Calculated properties

Within SevenNet-0 (machine-learned potential), tetragonal Li₂ZnPbO₄ (No. 121) is found to have a C44 of 40.43 GPa, a VRH Poisson's ratio of 0.328, a polycrystalline longitudinal sound velocity of 4.320 km/s, a speed of sound (shear waves, polycrystal) of 2.188 km/s and a Debye temperature from elastic constants of 311.7 K.
Within PET-OMat-S (machine-learned potential), tetragonal EuLa₂Ga₃ (No. 123) is found to have a C44 of 36.93 GPa, a VRH Poisson's ratio of 0.287, a polycrystalline longitudinal sound velocity of 3.373 km/s, a speed of sound (shear waves, polycrystal) of 1.844 km/s and a Debye temperature from elastic constants of 204.8 K.
Within PET-OMAD-S (machine-learned potential), rhombohedral YSc₂Ga₂N₅ (No. 166) is found to have a C44 of 68.82 GPa, a VRH Poisson's ratio of 0.322, a polycrystalline longitudinal sound velocity of 7.114 km/s, a speed of sound (shear waves, polycrystal) of 3.649 km/s and a Debye temperature from elastic constants of 546.3 K.
Within PET-OMat-S (machine-learned potential), tetragonal ZrTiNbAu (No. 99) is found to have a C44 of 55.90 GPa, a VRH Poisson's ratio of 0.361, a polycrystalline longitudinal sound velocity of 4.365 km/s, a speed of sound (shear waves, polycrystal) of 2.034 km/s and a Debye temperature from elastic constants of 256.7 K.